{"formula": "the aqueous cleavage of the Si-N bond of Si(NH2)2(OH)-NHSiH3 (a cluster model of silicon nitride) by HF2⁻", "case": "1 further explicit water, etchant at 1 mol/L, an alternative to the lowest path found, associative path", "xc": "ωB97M-V/C-PCM//B3LYP-D4", "remark": "this method missed its lab check; with so few waters the barrier may be far off; ωB97M-V's Si-N barriers are far below those from measured etch rates", "Gibbs energy barrier at 25 °C (largest rise from the reactants or any minimum reached first) [kJ/mol]": 78.0}
{"formula": "the reaction RuO3(OH)* + H* → RuO3* + H2O* on Al/Ru-terminated RuAl(110)", "xc": "harmonic transition-state theory on rev-vdW-DF2", "remark": "this method missed its lab check on barriers; the saddle is only one stage's, and another may be higher; DFT didn't follow the whole path", "log10 of the forward rate constant in s⁻¹ (200 °C, per site at unit coverages)": -1.7, "log10 of the forward rate constant in s⁻¹ (300 °C, per site at unit coverages)": 0.8, "log10 of the forward rate constant in s⁻¹ (400 °C, per site at unit coverages)": 2.5, "log10 of the backward rate constant in s⁻¹ (300 °C, per site at unit coverages)": 6.7}